According to r2SCAN, Y2GeSe (R-3m) has a bulk modulus of 70 GPa.